Computed values

[PET-MAD-S 1.6 (machine-learned potential)] InGa3P4 (Pm-3m) (remark: doubtful: the cell and its end members may not have kept one structure): energy of mixing from InP and GaP in the Fm-3m structure = 42.20 meV/atom